Nb8Pt, (110) slab, ≈14-Å-thick layer by vdW-DF-cx -> density of states within about 0.2 eV of the Fermi energy 1.058 states/eV per atom
Na3Ba3As2Bi (#189) by PET-OMat-S (machine-learned potential) (remark: without LO-TO splitting) -> highest Γ-point phonon frequency 174 cm-1